GeSb2Se4, sheet, +1.2% biaxial strain in its plane by rev-vdW-DF2 (remark: doubtful) => work function 5.9 eV